DFT results

## monoclinic CoPd2Fe (Cm)
MACE-MPA-0 (machine-learned potential) results
Voigt–Reuss–Hill shear modulus: 56.83 GPa
E_VRH: 152.3 GPa
Poisson's ratio (Voigt–Reuss–Hill average): 0.340
polycrystalline longitudinal elastic wave velocity vl: 4.875 km/s
transverse acoustic velocity vT in polycrystalline form: 2.402 km/s
Debye temperature derived from elastic moduli: 334.7 K